Simulation summary

Compound	Space group	Case	Functional	Remark	²⁷Al isotropic hyperfine coupling constant [MHz]	²⁷Al anisotropic hyperfine constant b (A∥ = a + 2b) [MHz]
wurtzite AlN	P63mc	pair made of a calcium dopant on an aluminum site and a magnesium dopant on an aluminum site, charge +1, spin 3/2, about Cs symmetry, nucleus: Al with 4 N at 1.86 to 1.90 Å, 5.24 Å from the atom with the most spin, mean of 2 alike	r2SCAN on HSE06 geometries	a state with opposed spins is lower; the ground state is unsure; the isotropic part lacks core polarization	-8.50	0.22
α-Al2O3	R-3c	pair made of a carbon dopant on an oxygen site and a zirconium dopant on an aluminum site, charge 0, spin 1/2, about C1 symmetry, nucleus: Al with 6 O at 1.85 to 1.98 Å, 4.56 Å from the atom with the most spin	PBEsol on HSE06 geometries	the isotropic part lacks core polarization	8.43	0.92